Relaxed structures from a DFT study of Al(N(CH3)2)(hfac) adsorbed on Al/Cu-terminated θ-CuAl2(101)

They can include metastable forms and reference structures, such as a clean host or a free molecule. Learned potentials proposed many of the starting structures, and made any amorphous part.

A slab (Al65C7Cu32F6H7NO2), relaxed in rev-vdW-DF2 with the first 40 atoms held:
120
Lattice="14.366 0 0 -5.9777 13.0633 0 0 0 25" pbc="T T F"
Al 4.841 0.175 6
Al 9.481 1.808 6
Al -0.245 3.441 6
Al 4.395 5.074 6
Al 9.035 6.707 6
Al -0.691 8.339 6
Al 3.949 9.972 6
Al 8.589 11.605 6
Cu 0.677 1.055 6.348
Cu 5.317 2.688 6.348
Cu 9.958 4.321 6.348
Cu 0.232 5.954 6.348
Cu 4.872 7.587 6.348
Cu 9.512 9.22 6.348
Cu -0.214 10.852 6.348
Cu 4.426 12.485 6.348
Al 12.49 0.901 6.696
Al 2.764 2.534 6.696
Al 7.404 4.167 6.696
Al -2.322 5.8 6.696
Al 2.318 7.433 6.696
Al 6.958 9.066 6.696
Al -2.768 10.699 6.696
Al 1.872 12.332 6.696
Al 7.045 1.556 7.896
Al 11.685 3.189 7.896
Al 1.959 4.822 7.896
Al 6.599 6.455 7.896
Al -3.127 8.088 7.896
Al 1.513 9.721 7.896
Al 6.153 11.353 7.896
Al -3.573 12.986 7.896
Cu 4.492 1.402 8.244
Cu 9.132 3.035 8.244
Cu -0.594 4.668 8.244
Cu 4.046 6.301 8.244
Cu 8.686 7.934 8.244
Cu -1.04 9.567 8.244
Cu 3.6 11.2 8.244
Cu 8.24 12.833 8.244
Al 10.062 0.654 8.562
Al 0.309 2.264 8.625
Al 4.948 3.913 8.585
Al 9.589 5.552 8.58
Al -0.156 7.168 8.589
Al 4.476 8.815 8.59
Al 9.113 10.439 8.577
Al -0.59 12.086 8.604
Al 2.751 2.51 9.739
Al 7.389 4.133 9.739
Al 2.29 7.377 9.732
Al -2.8 10.631 9.695
Al 1.867 12.322 9.721
Al 12.465 0.85 9.772
Al -2.342 5.737 9.767
Al 6.924 9.003 9.762
Cu 8.298 1.756 10.111
Cu 3.191 5.003 10.132
Cu -1.913 8.253 10.147
Cu 7.36 11.518 10.138
Cu 3.637 0.114 10.232
Cu -1.439 3.358 10.153
Cu 7.816 6.616 10.154
Cu 2.693 9.934 10.202
Al 5.729 1.529 10.479
Al 10.381 3.168 10.509
Al 0.642 4.795 10.494
Al 5.266 6.418 10.513
Al 9.91 8.005 10.493
Al 4.82 11.327 10.51
Al -4.944 13.006 10.524
Al 0.07 9.767 10.604
Al 10.024 0.611 11.607
Al -0.231 7.099 11.639
Al 8.978 10.295 11.622
Al 0.291 2.241 11.724
Al 4.852 3.852 11.688
Al 9.499 5.452 11.684
Al 4.397 8.731 11.652
Cu 7.543 0.405 11.943
Cu -3.347 11.671 11.874
Al -0.802 12.137 11.89
Cu 12.115 1.982 12.048
Cu 2.338 3.658 12.014
Cu 6.972 5.229 12.037
Cu -2.756 6.846 12.037
Cu 1.86 8.477 11.96
Cu 6.487 10.133 12.036
Al 7.408 2.84 12.327
Al -2.839 9.33 12.33
Al 3.067 1.373 12.364
Al 12.063 4.477 12.362
Al 2.325 6.126 12.357
Al 6.934 7.743 12.361
Al 1.743 11.03 12.358
Al 6.535 12.64 12.357
O -0.965 12.757 13.732
C 4.015 0.692 14.136
Al 0.823 12.985 14.126
N 1.543 11.197 14.37
H 3.549 11.908 14.538
F -3.564 11.997 14.547
H -0.343 10.221 14.554
C 4.606 1.875 14.844
H 3.97 2.759 14.905
H 1.068 9.197 14.947
C 0.648 10.213 15.032
H 3.335 10.182 14.951
C 2.878 11.183 15.027
C 3.059 0.003 15.105
F 2.099 0.869 15.517
C 5.795 1.919 15.489
O 6.715 0.941 15.555
F 7.421 3.636 15.706
F 5.346 4.18 16.137
H 0.526 10.461 16.099
H 2.786 11.451 16.092
C 6.246 3.172 16.217
F -2.294 12.584 16.212
F 6.461 2.916 17.529

A slab (Al65C7Cu32F6H7NO2), relaxed in rev-vdW-DF2 with the first 40 atoms held:
120
Lattice="14.366 0 0 -5.9777 13.0633 0 0 0 25" pbc="T T F"
Al 4.841 0.175 6
Al 9.481 1.808 6
Al -0.245 3.441 6
Al 4.395 5.074 6
Al 9.035 6.707 6
Al -0.691 8.339 6
Al 3.949 9.972 6
Al 8.589 11.605 6
Cu 0.677 1.055 6.348
Cu 5.317 2.688 6.348
Cu 9.958 4.321 6.348
Cu 0.232 5.954 6.348
Cu 4.872 7.587 6.348
Cu 9.512 9.22 6.348
Cu -0.214 10.852 6.348
Cu 4.426 12.485 6.348
Al 12.49 0.901 6.696
Al 2.764 2.534 6.696
Al 7.404 4.167 6.696
Al -2.322 5.8 6.696
Al 2.318 7.433 6.696
Al 6.958 9.066 6.696
Al -2.768 10.699 6.696
Al 1.872 12.332 6.696
Al 7.045 1.556 7.896
Al 11.685 3.189 7.896
Al 1.959 4.822 7.896
Al 6.599 6.455 7.896
Al -3.127 8.088 7.896
Al 1.513 9.721 7.896
Al 6.153 11.353 7.896
Al -3.573 12.986 7.896
Cu 4.492 1.402 8.244
Cu 9.132 3.035 8.244
Cu -0.594 4.668 8.244
Cu 4.046 6.301 8.244
Cu 8.686 7.934 8.244
Cu -1.04 9.567 8.244
Cu 3.6 11.2 8.244
Cu 8.24 12.833 8.244
Al 10.036 0.645 8.588
Al 0.338 2.275 8.603
Al 4.932 3.916 8.583
Al 9.61 5.551 8.568
Al -0.147 7.168 8.598
Al 4.511 8.817 8.585
Al 9.141 10.453 8.578
Al -0.593 12.066 8.59
Al 7.38 4.149 9.715
Al 2.286 7.409 9.7
Al 6.946 9.031 9.745
Al 1.853 12.275 9.744
Al 12.474 0.84 9.765
Al 2.755 2.515 9.85
Al -2.336 5.747 9.769
Al -2.793 10.635 9.773
Cu 3.628 0.095 10.141
Cu -1.454 3.354 10.132
Cu 7.842 6.652 10.118
Cu 2.748 9.898 10.141
Cu 8.274 1.743 10.166
Cu 3.192 4.992 10.227
Cu -1.89 8.255 10.15
Cu 7.371 11.515 10.156
Al 10.375 3.152 10.505
Al 0.645 4.788 10.546
Al 5.264 6.425 10.5
Al 9.928 8.066 10.505
Al 0.181 9.709 10.505
Al 4.829 11.312 10.513
Al -4.917 12.923 10.466
Al 5.702 1.552 10.562
Al 0.196 2.189 11.623
Al 4.883 3.835 11.642
Al 9.559 5.493 11.599
Al 9.958 0.571 11.67
Al -0.161 7.119 11.666
Al 4.415 8.749 11.673
Al 9.061 10.365 11.668
Al -0.663 12.02 11.651
Cu 7.061 5.301 11.946
Cu 7.438 0.333 11.984
Cu 12.053 1.971 12.035
Cu -2.712 6.874 12.039
Cu 1.879 8.552 12.01
Cu 6.536 10.125 12.044
Cu -3.198 11.754 12.031
Cu 2.202 3.656 12.219
Al 2.605 1.15 12.286
Al 2.605 6.275 12.306
Al 6.955 7.735 12.339
Al 7.564 2.903 12.365
Al 12.076 4.476 12.351
Al -2.765 9.375 12.356
Al 1.876 11.027 12.355
Al 6.501 12.638 12.36
O 4.624 3.848 13.527
C 3.251 4.088 13.97
Al 6.165 4.701 14.035
N 7.289 3.159 14.414
C 3.118 5.494 14.501
H 5.729 1.726 14.625
H 9.063 4.341 14.554
F 3.187 1.816 14.812
H 2.106 5.813 14.768
H 9.29 2.613 14.951
C 8.6 3.469 15.043
H 7.353 1.13 15.063
C 6.675 1.998 15.108
C 2.965 3.136 15.119
C 4.146 6.17 15.137
O 5.414 5.818 15.216
F 4.603 8.505 15.183
F 1.685 3.243 15.536
F 2.583 7.879 15.745
C 3.886 7.522 15.792
H 8.469 3.694 16.115
H 6.479 2.238 16.166
F 3.762 3.369 16.213
F 4.264 7.498 17.091

A slab (Al65C7Cu32F6H7NO2), relaxed in rev-vdW-DF2 with the first 40 atoms held:
120
Lattice="14.366 0 0 -5.9777 13.0633 0 0 0 25" pbc="T T F"
Al 4.841 0.175 6
Al 9.481 1.808 6
Al -0.245 3.441 6
Al 4.395 5.074 6
Al 9.035 6.707 6
Al -0.691 8.339 6
Al 3.949 9.972 6
Al 8.589 11.605 6
Cu 0.677 1.055 6.348
Cu 5.317 2.688 6.348
Cu 9.958 4.321 6.348
Cu 0.232 5.954 6.348
Cu 4.872 7.587 6.348
Cu 9.512 9.22 6.348
Cu -0.214 10.852 6.348
Cu 4.426 12.485 6.348
Al 12.49 0.901 6.696
Al 2.764 2.534 6.696
Al 7.404 4.167 6.696
Al -2.322 5.8 6.696
Al 2.318 7.433 6.696
Al 6.958 9.066 6.696
Al -2.768 10.699 6.696
Al 1.872 12.332 6.696
Al 7.045 1.556 7.896
Al 11.685 3.189 7.896
Al 1.959 4.822 7.896
Al 6.599 6.455 7.896
Al -3.127 8.088 7.896
Al 1.513 9.721 7.896
Al 6.153 11.353 7.896
Al -3.573 12.986 7.896
Cu 4.492 1.402 8.244
Cu 9.132 3.035 8.244
Cu -0.594 4.668 8.244
Cu 4.046 6.301 8.244
Cu 8.686 7.934 8.244
Cu -1.04 9.567 8.244
Cu 3.6 11.2 8.244
Cu 8.24 12.833 8.244
Al 10.029 0.645 8.582
Al 0.316 2.285 8.574
Al 4.925 3.91 8.584
Al 9.58 5.546 8.6
Al -0.153 7.179 8.576
Al 4.5 8.818 8.604
Al 9.163 10.453 8.582
Al -0.598 12.061 8.609
Al 12.478 0.87 9.746
Al 7.378 4.095 9.709
Al 2.283 7.395 9.72
Al 6.939 9.05 9.73
Al 1.837 12.279 9.735
Al 2.74 2.475 9.763
Al -2.341 5.745 9.771
Al -2.784 10.65 9.773
Cu 8.267 1.733 10.125
Cu -1.906 8.261 10.139
Cu 7.401 11.563 10.13
Cu 3.64 0.089 10.158
Cu -1.455 3.355 10.151
Cu 3.179 5.005 10.159
Cu 7.82 6.643 10.179
Cu 2.793 9.891 10.252
Al 4.842 11.317 10.45
Al 5.727 1.498 10.497
Al 10.355 3.179 10.507
Al 0.619 4.793 10.509
Al 9.918 8.074 10.517
Al 0.196 9.726 10.528
Al -4.882 12.961 10.522
Al 5.243 6.452 10.551
Al 9.955 0.618 11.596
Al 4.878 3.814 11.605
Al -0.24 7.122 11.646
Al 0.233 2.21 11.672
Al 9.534 5.492 11.657
Al 9.082 10.385 11.659
Al -0.582 11.996 11.704
Cu 7.017 5.162 11.94
Cu 6.543 10.214 11.932
Cu 7.432 0.344 11.998
Cu 12.064 1.973 12.034
Cu 2.335 3.611 12.026
Cu -2.741 6.882 12.038
Cu 1.846 8.506 11.989
Al 4.369 8.566 11.993
Cu -3.156 11.778 12.047
Al 2.254 6.122 12.326
Al 7.015 7.778 12.309
Al 6.495 12.641 12.339
Al 2.787 1.23 12.357
Al 7.396 2.805 12.359
Al 12.049 4.484 12.365
Al -2.746 9.384 12.367
Al 2.496 11.245 12.418
O 4.871 8.671 13.941
Al 5.183 10.511 13.962
F 4.65 5.932 14.175
C 6.068 7.876 14.211
N 3.349 11.105 14.233
H 9.991 0.072 14.431
H 2.455 9.18 14.553
C 5.592 6.608 14.9
C 3.381 12.409 14.963
H 2.367 12.833 15.044
F 6.624 5.751 15.111
C 7.094 8.538 15.072
C 2.574 10.14 15.076
H 7.979 7.932 15.276
H 1.575 10.554 15.292
O 6.058 10.675 15.489
C 7.049 9.777 15.613
F 8.787 11.381 15.712
H 3.096 9.956 16.028
H 3.797 12.26 15.972
F 5.021 6.854 16.108
C 8.229 10.332 16.384
F 9.209 9.419 16.582
F 7.851 10.799 17.597

A slab (Al65C7Cu32F6H7NO2), relaxed in rev-vdW-DF2 with the first 40 atoms held:
120
Lattice="14.366 0 0 -5.9777 13.0633 0 0 0 25" pbc="T T F"
Al 4.841 0.175 6
Al 9.481 1.808 6
Al -0.245 3.441 6
Al 4.395 5.074 6
Al 9.035 6.707 6
Al -0.691 8.339 6
Al 3.949 9.972 6
Al 8.589 11.605 6
Cu 0.677 1.055 6.348
Cu 5.317 2.688 6.348
Cu 9.958 4.321 6.348
Cu 0.232 5.954 6.348
Cu 4.872 7.587 6.348
Cu 9.512 9.22 6.348
Cu -0.214 10.852 6.348
Cu 4.426 12.485 6.348
Al 12.49 0.901 6.696
Al 2.764 2.534 6.696
Al 7.404 4.167 6.696
Al -2.322 5.8 6.696
Al 2.318 7.433 6.696
Al 6.958 9.066 6.696
Al -2.768 10.699 6.696
Al 1.872 12.332 6.696
Al 7.045 1.556 7.896
Al 11.685 3.189 7.896
Al 1.959 4.822 7.896
Al 6.599 6.455 7.896
Al -3.127 8.088 7.896
Al 1.513 9.721 7.896
Al 6.153 11.353 7.896
Al -3.573 12.986 7.896
Cu 4.492 1.402 8.244
Cu 9.132 3.035 8.244
Cu -0.594 4.668 8.244
Cu 4.046 6.301 8.244
Cu 8.686 7.934 8.244
Cu -1.04 9.567 8.244
Cu 3.6 11.2 8.244
Cu 8.24 12.833 8.244
Al 10.036 0.649 8.576
Al 0.311 2.28 8.595
Al 4.93 3.911 8.577
Al 9.576 5.547 8.585
Al -0.121 7.187 8.584
Al 4.575 8.801 8.645
Al 9.126 10.447 8.585
Al -0.567 12.072 8.585
Al 12.464 0.865 9.728
Al 7.373 4.1 9.744
Al -2.822 10.656 9.73
Al 2.746 2.488 9.768
Al -2.361 5.784 9.775
Al 2.313 7.385 9.775
Al 1.862 12.27 9.771
Al 7.017 9.044 9.909
Cu 3.658 0.114 10.108
Cu 8.277 1.717 10.145
Cu -1.458 3.377 10.147
Cu 2.754 9.889 10.149
Cu 3.165 4.992 10.158
Cu 7.83 6.641 10.179
Cu -1.874 8.279 10.151
Cu 7.425 11.515 10.236
Al 5.724 1.537 10.501
Al 10.349 3.187 10.518
Al 0.624 4.781 10.517
Al 5.248 6.381 10.464
Al 9.939 8.137 10.454
Al 0.224 9.702 10.483
Al -4.885 12.968 10.528
Al 4.872 11.278 10.557
Al 9.975 0.581 11.627
Al -0.24 7.1 11.649
Al 4.405 8.733 11.647
Al 0.224 2.212 11.672
Al 4.85 3.827 11.667
Al 9.503 5.51 11.665
Al 9.236 10.404 11.713
Al -0.629 12.049 11.677
Cu 7.443 0.334 12.034
Cu 12.054 2.03 12.031
Cu 6.971 5.187 11.984
Cu -2.837 6.982 12.041
Cu 1.873 8.51 12.049
Cu -3.11 11.829 11.956
Cu 2.329 3.614 12.051
Cu 6.549 10.168 12.231
Al 2.783 1.234 12.35
Al 12.055 4.557 12.321
Al 6.53 12.734 12.285
Al 7.383 2.823 12.362
Al 2.282 6.114 12.367
Al 6.747 7.628 12.364
Al -2.028 9.634 12.385
Al 1.924 11.01 12.375
O 9.09 9.608 13.426
Al 10.347 8.272 13.75
C 7.706 9.689 13.92
N -2.456 9.301 14.346
H -1.306 7.511 14.511
C 7.266 8.384 14.525
H -3.4 11.192 14.615
F 8.217 11.948 14.575
H 6.22 8.349 14.843
O 9.425 7.44 15.044
C 7.707 10.754 15.006
C 8.117 7.476 15.133
C -1.472 8.448 15.065
C -2.703 10.527 15.145
H -0.507 8.971 15.168
H -1.76 11.074 15.308
F 8.024 5.121 15.461
F 6.456 10.986 15.47
F 6.202 6.252 15.89
C 7.554 6.301 15.928
H -1.846 8.197 16.071
H -3.134 10.265 16.125
F 8.471 10.406 16.089
F 7.927 6.4 17.227
